Simulation summary

Task: estimate the HSE result for the zirconium tungsten silicide Zr₂WSi₂ (P4/mbm).
Answer: mean density of states in a window of roughly ±0.2 eV centred on EF 0.239 states/eV per atom